DFT results

When a Zn atom (bonded to 4 O; 2.17 Å from the defect) at an O vacancy (charge +2; the missing O was bonded to 1 Ga and 2 Zn; nearest metals Zn at 2.0 Å, Ga at 2.0 Å, Zn at 2.2 Å, Ga at 3.2 Å and Zn at 3.2 Å) in amorphous Ga-Zn mixed oxide with a molar Ga-to-Zn ratio of 1:2 is calculated with DFT (r2SCAN) (remark: such values missed their lab check; a learned potential made the glass; includes a lasting rearrangement of the glass), the nuclear quadrupole coupling constant C_Q of ⁶⁷Zn is 19.3 MHz and the EFG tensor asymmetry is 0.43.

We ran r2SCAN with semicore states on a Zn atom (bonded to 4 O at 1.94 to 2.04 Å) in amorphous In-Zn mixed oxide with a molar In-to-Zn ratio of 1:5 (defect-free, quenched sample 6) (remark: such values missed their lab check; a learned potential made the glass) and found that its nuclear quadrupole coupling constant C_Q of ⁶⁷Zn is 13.1 MHz.

We ran DFT (r2SCAN) on a Zn atom (bonded to 4 O; 3.98 Å from the defect) at an O vacancy (charge +2; the missing O was bonded to 1 Ga and 2 Zn; nearest metals Zn at 2.2 Å, Zn at 2.3 Å, Ga at 2.7 Å, Ga at 3.1 Å and Zn at 3.3 Å) in amorphous Ga-Zn oxide (Ga:Zn = 1:5) (remark: such values missed their lab check; a learned potential made the glass; includes a lasting rearrangement of the glass) and found that its nuclear quadrupole coupling constant C_Q of ⁶⁷Zn is 26.7 MHz and its EFG tensor asymmetry is 0.74.

We ran LAK on r2SCAN geometries on a Zn atom (neighbours O at 1.97, 2.02 and 2.10 Å; H at 1.68 Å; nearest metal Ga at 3.01 Å; 1.68 Å from the defect) at interstitial H (charge -1; as H on metal; nearest metals Zn at 1.7 Å, Ga at 1.9 Å, Ga at 2.8 Å, In at 2.8 Å and Zn at 2.9 Å) in amorphous indium gallium zinc oxide with an atomic ratio of In:Ga:Zn = 1:3:6 (remark: such values missed their lab check; a learned potential made the glass; usually not the lowest form at this charge) and found that its nuclear quadrupole coupling constant C_Q of ⁶⁷Zn is 21.3 MHz and its EFG tensor asymmetry is 0.79.

We ran LAK on r2SCAN geometries on a Zn atom (bonded to 4 O; 2.97 Å from the defect) at interstitial H (charge -1; as a hydroxyl; nearest metals Zn at 2.3 Å, Zn at 2.4 Å, In at 2.8 Å, Zn at 3.0 Å and In at 3.0 Å) in amorphous In-Zn mixed oxide with a molar In-to-Zn ratio of 1:2 (remark: such values missed their lab check; a learned potential made the glass; it may ionize in a larger cell; metals trap two of the electrons, and in HSE06 such forms are almost never as stable as charge +1) and found that its nuclear quadrupole coupling constant C_Q of ⁶⁷Zn is 28.2 MHz.

When a Zn atom (bonded to 4 O at 1.92 to 2.09 Å) in amorphous indium gallium zinc oxide with an atomic ratio of In:Ga:Zn = 2:1:3 (defect-free, quenched sample 7) is calculated with r2SCAN with semicore states (remark: such values missed their lab check; a learned potential made the glass), the nuclear quadrupole coupling constant C_Q of ⁶⁷Zn is 39.4 MHz.

When a Zn atom (bonded to 4 O; 3.39 Å from the defect) at an O vacancy holding one H (charge +1; as H on metal; the missing O was bonded to 2 Ga and 1 Zn; nearest metals Ga at 1.6 Å, Zn at 1.9 Å, Ga at 2.1 Å, Zn at 3.4 Å and Zn at 3.7 Å) in amorphous Ga-Zn oxide (Ga:Zn = 2:1) is calculated with DFT (r2SCAN) (remark: such values missed their lab check; a learned potential made the glass), the nuclear quadrupole coupling constant C_Q of ⁶⁷Zn is 38.6 MHz and the EFG tensor asymmetry is 0.38.

We ran LAK on r2SCAN geometries on a Zn atom (bonded to 4 O at 1.92 to 2.03 Å) in amorphous In-Ga-Zn oxide (In:Ga:Zn = 2:1:2) (defect-free, quenched sample 6) (remark: such values missed their lab check; a learned potential made the glass) and found that its nuclear quadrupole coupling constant C_Q of ⁶⁷Zn is -17.8 MHz.

We ran r2SCAN with semicore states on a Zn atom (bonded to 4 O at 1.92 to 2.03 Å) (the 3rd highest in coupling of 3 such) in amorphous In-Zn mixed oxide with a molar In-to-Zn ratio of 1:1 (defect-free, quenched sample 7) (remark: such values missed their lab check; a learned potential made the glass) and found that its nuclear quadrupole coupling constant C_Q of ⁶⁷Zn is -23.4 MHz.

When a Zn atom (bonded to 4 O; 3.99 Å from the defect) at interstitial H (charge -1; as H on metal; nearest metals Zn at 1.6 Å, Ga at 2.1 Å, Ga at 2.4 Å, Zn at 3.0 Å and Zn at 3.1 Å) in amorphous Ga-Zn mixed oxide with a molar Ga-to-Zn ratio of 1:1 is calculated with HSE06 on r2SCAN geometries (remark: such values missed their lab check; a learned potential made the glass; usually not the lowest form at this charge), the nuclear quadrupole coupling constant C_Q of ⁶⁷Zn is -23.3 MHz.